{"compound": "non-crystalline SiC hydrogenated to 42 at.% H (cell formula Si40C44H60)", "system": "one H2O molecule, in the limiting constriction of one cell, whose centre lies 1.56 Å from the nearest atom of the undistorted network, shortest contact 1.37 Å for H···H", "method": "transition-state theory on r²SCAN+rVV10", "remark": "not checked against measurements; the glass is a bond-switching model; uncertain by an order of magnitude or more; a real film may be far more permeable", "log₁₀[P/(mol m⁻¹ s⁻¹ Pa⁻¹)] (that cell, dilute gas, 200 °C)": -29.3, "log₁₀[P/(mol m⁻¹ s⁻¹ Pa⁻¹)] (that cell, dilute gas, 400 °C)": -25.1}
{"compound": "Si(111), with one H on each top Si atom", "system": "etch step (*Si)3Si• + CH3F(g) → (*Si)3SiF + CH3(g) (the dangling bond taking F from CH3F), 1.15 nm² cell", "method": "r²SCAN+rVV10", "remark": "its k-points omit Γ, so the gap may be too wide", "vacuum-aligned HOMO level of the starting slab [eV]": -5.06, "pre-reaction lowest unoccupied energy level of the slab with respect to vacuum [eV]": -3.96, "E_HOMO of the reacted slab (E_vac = 0, any gas product removed) [eV]": -5.25}
{"compound": "Si0.5Ge0.5(100)-(2×1), with one Cl on each dimer atom", "system": "etch step (*Ge)(*Si)SiCl2 → the surface without it + SiCl2(g) (SiCl2 leaving; once the site has reacted with 1 HCl), periodic surface cell, 1.22 nm² in area", "method": "transition-state theory on HSE06-D3(BJ)//r²SCAN+rVV10 with a ωB97M-V cluster correction", "remark": "r2SCAN+rVV10 missed its lab check on barriers; a lower path may exist; includes the strain of a crowded layer; one random arrangement of the alloy; the products lie above the transition state; the saddle may be that of another motion", "log10 k for crossing the barrier at 25 °C (k in s⁻¹)": -27.5, "log10 k for crossing the barrier at 250 °C (k in s⁻¹)": -9.8, "log10 k for crossing the barrier at 600 °C (k in s⁻¹)": -0.3}
{"compound": "4H-SiC", "system": "C on the Si site complexed with a Cl-on-C substitution (CSi–ClC), 4H polytype, charge +1, Cs symmetry, atom: the defect's C, with 3 C as neighbours", "method": "r2SCAN meta-GGA", "maximum eigenvalue of the atom's 3×3 on-site Hessian block (all other atoms frozen) [eV/Å²]": 24.0, "middle eigenvalue of the on-site force-constant matrix with all other atoms held fixed [eV/Å²]": 23.6, "minimum principal value of the onsite force-constant tensor Φ_ii (all other atoms clamped) [eV/Å²]": 11.4}